LDA (VWN) predicts that PtSi (F-43m) has a near-Fermi-level density of states (DOS, window half-width ≈ 0.2 eV) of 0.402 states/eV per atom and an average v_F of 9.571 10⁵ m/s.
PBE predicts that RuCoNiSi6 (P3m1) has a near-Fermi-level density of states (DOS, window half-width ≈ 0.2 eV) of 0.372 states/eV per atom.
r2SCAN gives hexagonal Y₂MnCoO₆ (P-6m2, hexagonal) (remark: not the ground state) a near-Fermi-level density of states (DOS, window half-width ≈ 0.2 eV) of 0.265 states/eV per atom, a spin polarization near E_F of -81.08 % and a largest local spin magnetic moment μ_spin of 3.175 μ_B.
PBE predicts that hexagonal MgAgB₂ (P-6m2, hexagonal) (at a pressure of 6 GPa) has a near-Fermi-level density of states (DOS, window half-width ≈ 0.2 eV) of 0.287 states/eV per atom and an average v_F of 7.756 10⁵ m/s.
PBEsol gives MoPt (P-6m2) (on the lattice of MoRu) a near-Fermi-level density of states (DOS, window half-width ≈ 0.2 eV) of 0.712 states/eV per atom and an average v_F of 5.977 10⁵ m/s.
PBE gives tetragonal SrFeNO₂ (P4/mmm, tetragonal) (biaxial ε_∥ = +1%, (001) plane) a near-Fermi-level density of states (DOS, window half-width ≈ 0.2 eV) of 0.461 states/eV per atom, a spin polarization near E_F of -13.06 %, a largest local spin magnetic moment μ_spin of 2.053 μ_B, an E_strain of 1.836 meV per atom and an average of the two in-plane principal stresses (tension taken as positive) of 2.583 GPa.
PBE predicts that monoclinic HfPtSe₂Te₂ (P2/m, monoclinic) (at a pressure of 2 GPa) has a near-Fermi-level density of states (DOS, window half-width ≈ 0.2 eV) of 0.258 states/eV per atom.
r2SCAN+rVV10 gives tetragonal Pb₂Sn₂O₅Te (I422, tetragonal) (at a pressure of 2 GPa) a near-Fermi-level density of states (DOS, window half-width ≈ 0.2 eV) of 0.148 states/eV per atom.